Within SevenNet-0 (machine-learned potential), In2Rh (#140) is found to have a shear modulus (Hill average) of 24.34 GPa, a Young's modulus (Hill average) of 67.42 GPa, an elastic constant C11 of 144.7 GPa, an elastic constant C12 of 86.81 GPa, an elastic constant C13 of 75.65 GPa and an elastic constant C33 of 121.8 GPa. Within PET-OMAD-S (machine-learned potential), BMg (#166) is found to have a shear modulus (Hill average) of 78.02 GPa, a Young's modulus (Hill average) of 184.8 GPa, an elastic constant C11 of 293.2 GPa, an elastic constant C12 of 31.36 GPa, an elastic constant C13 of 20.41 GPa and an elastic constant C33 of 175.1 GPa. Within GW (G0W0@HSE06), Ba2MgTe2Cl2 (I4/mmm) is found to have a computed smallest direct gap of 3.441 eV. Within hybrid DFT (HSE06), BaLaCu2Bi2 (P-3m1) is found to have a bulk modulus of 51 GPa. Within SevenNet-l3i5 (machine-learned potential), Al2GaInN6Sc2 (#6) is found to have a shear modulus (Hill average) of 85.36 GPa, a Young's modulus (Hill average) of 224.3 GPa, a highest zone-centre vibration of the computed cell of 683.0 cm⁻¹, an energy of mixing from Sc2InGa3N6 and Sc2InAl3N6 in the Pm structure of 10.15 meV/atom, a Poisson's ratio (Hill average) of 0.314 and a longitudinal speed of sound in a polycrystal of 7.605 km/s. Within hybrid DFT (HSE06), In2KSe4Ta (#121) is found to have a computed band gap of 2.3 eV. Within PET-OMAD-S (machine-learned potential), Bi2CaMgN6Zn2 (#1) is found to have a bulk modulus of 110 GPa. Mn2Sb2Sr (#164) (-2% equibiaxial strain in (0001)) was studied in DFT (PBEsol) (remark: not the ground state), where its computed band gap equals 0.0 eV. Within DFT (r2SCAN), AuCa2P2Pt (#38) is found to have a density of states within about 0.4 eV of the Fermi level of 0.268 states/eV per atom and a highest zone-centre vibration of the computed cell of 365.7 cm⁻¹. N4RuTiW2 (#164) was studied in DFT (PBEsol), where its volume equals 10 Å³ per atom. Within vdW-DF, Al2O4Sr (#11) is found to have a mean electron mass of 0.42 electron masses. Within DFT (PBEsol), Ge7Pb (#25) is found to have a density of states within about 0.2 eV of the Fermi level of 0.076 states/eV per atom, a shear modulus (Hill average) of 36.52 GPa, a Young's modulus (Hill average) of 90.69 GPa, a Poisson's ratio (Hill average) of 0.242, a longitudinal speed of sound in a polycrystal of 4.234 km/s and a transverse speed of sound in a polycrystal of 2.471 km/s. LaPd4Zn (#65) (-4.5% biaxial (100) strain at constant perpendicular cell length) was studied in DFT (PBEsol) (remark: without LO-TO splitting), where its top optical phonon equals 318 cm⁻¹. Within WC, NbPbRh (#216) is found to have a hole mass (harmonic mean over directions) of 0.417 m_e. Within PBEsol+D3(BJ), Ga3Ge2O14SbSr3 (#150) (remark: doubtful: it includes the strain energy of another functional's geometry) is found to have an energy of formation of -2.2 eV per atom. ordered Mg1.5Hg0.5IrCu3 (#160) was studied in DFT (PBEsol), where its density of states within about 0.4 eV of the Fermi level equals 0.433 states/eV per atom, its shear modulus (Hill average) equals 51.93 GPa, its Young's modulus (Hill average) equals 138.4 GPa, its highest zone-centre vibration of the computed cell equals 323.6 cm⁻¹, its energy of mixing from Mg2IrCu3 and Hg2IrCu3 in the R-3m structure equals -22.71 meV/atom and its Poisson's ratio (Hill average) equals 0.333.